Within HSE06+rVV10 on r²SCAN+rVV10 geometries, one In atom on free-standing monolayer h-BN with a single B vacancy, at 6% biaxial tension (where it lands, in a periodic sheet of 71 atoms) is found to have a highest occupied level relative to vacuum on the atom side of -6.60 eV and a LUMO energy referenced to vacuum at the atom-bearing face of -1.72 eV.
Within HSE06+rVV10 on r²SCAN+rVV10 geometries, Sr single atom on free-standing 1L 1H-MoS₂ with three S column vacancies about one ring (landing site, 75 atoms in the sheet supercell) is found to have a highest occupied level relative to vacuum on the atom side of -5.04 eV and a LUMO energy referenced to vacuum at the atom-bearing face of -3.91 eV.
single Cs atom on freestanding 1T-PtSe₂ monolayer with two Se vacancies at nearest sites on opposite faces (landing site, 46 atoms in the sheet supercell) was studied in HSE06+rVV10 on r²SCAN+rVV10 geometries, where its highest occupied level relative to vacuum on the atom side equals -4.66 eV and its LUMO energy referenced to vacuum at the atom-bearing face equals -3.65 eV.
single Ca atom on freestanding monolayer 1H-WS₂ with an O_S substitutional defect in the upper face (as adsorbed, incident from above, supercell with 81 atoms in the sheet) was studied in HSE06+rVV10 on r²SCAN+rVV10 geometries (remark: the spin state depends on the k-mesh), where its highest occupied level relative to vacuum on the atom side equals -3.73 eV and its LUMO energy referenced to vacuum at the atom-bearing face equals -3.46 eV.
a single Re atom on free-standing 1H-MoS₂ monolayer with a double O_S substitution at one S column (landing site, 81 atoms in the sheet supercell) was studied in HSE06+rVV10 on r²SCAN+rVV10 geometries, where its highest occupied level relative to vacuum on the atom side equals -5.52 eV and its LUMO energy referenced to vacuum at the atom-bearing face equals -4.30 eV.
Within HSE06+rVV10 on r²SCAN+rVV10 geometries, single Pb atom on freestanding 1H-MoSe₂ monolayer with two adjacent Se column vacancies (four Se atoms missing) (landing site, 77 atoms in the sheet supercell) is found to have a highest occupied level relative to vacuum on the atom side of -5.55 eV and a LUMO energy referenced to vacuum at the atom-bearing face of -4.38 eV.